Calculated properties

According to r²SCAN, the (1 0 0) surface of La4O4Se3 (#38) (outermost layer a half-occupied layer of LaOSe, subsurface LaO, from the bulk band edges) has a conduction band minimum below the vacuum level of 2.87 eV.